DFT results

* Mn$_{2}$SnS$_{4}$ (space group Cmmm, no. 65): DFT-HSE06 net spin moment 0.00 μ_B/atom
* TlFeO2F2 (space group P-1): PBE+U net spin moment 0.00 μ_B/atom
* TaWCo (space group P3m1, no. 156), in the TaWMo lattice: DFT-PBEsol net spin moment 0.29 μ_B/atom
* ThMn2Si2 (space group I4/mmm): DFT-PBEsol (remark: not the ground state) net spin moment 0.69 μ_B/atom